compound, space group, system, method, remark, formation energy [eV]
Mo4SSeTe6, Cm, "neutral tellurium-site vacancy (V_{Te}) (site 5 of 6), 24-atom supercell, elemental reference states", HSE, doubtful: it includes the strain energy of another functional's geometry, 2.72